{"formula": "AgCuPdSn", "sg": "Pmn21", "case": "(100)-oriented surface, film thickness 9.0 Å", "xc": "PBEsol", "work function Φ [eV]": 4.65}